Simulation summary

Within r2SCAN, hafnon (HfSiO₄) is found to have a lattice thermal conductivity along the most conductive direction at 600 K (BTE, r2SCAN) of 10.36 W/m-K.
Within r2SCAN, Sc₂SiSe [No. 141] (temperature: 600) (remark: without scattering by electrons; metallic, and in good metals electrons carry most of the heat; the lattice part leaves out scattering by electrons, so may be too high) is found to have a lattice thermal conductivity along the most conductive direction at 600 K (BTE, r2SCAN) of 10.98 W/m-K, a direction-averaged phonon thermal conductivity of the isotopically pure crystal at 600 K from the Boltzmann transport equation with r2SCAN of 10.08 W/m-K, a lattice thermal conductivity along the a axis at 600 K from the Boltzmann transport equation with r2SCAN of 10.98 W/m-K, a phonon thermal conductivity along b at 600 K from r²SCAN Boltzmann transport calculations of 10.98 W/m-K and a lattice thermal conductivity along the c axis at 600 K (BTE, r2SCAN) of 7.64 W/m-K.
SrMgCoN2 [C2/m] (temperature: 600) was studied in r2SCAN (remark: without scattering by spins), where its lattice thermal conductivity along the most conductive direction at 600 K (BTE, r2SCAN) equals 4.61 W/m-K, its direction-averaged phonon thermal conductivity of the isotopically pure crystal at 600 K from the Boltzmann transport equation with r2SCAN equals 3.79 W/m-K, its lattice thermal conductivity along the a axis at 600 K from the Boltzmann transport equation with r2SCAN equals 3.23 W/m-K, its phonon thermal conductivity along b at 600 K from r²SCAN Boltzmann transport calculations equals 3.64 W/m-K and its lattice thermal conductivity along the c axis at 600 K (BTE, r2SCAN) equals 3.46 W/m-K.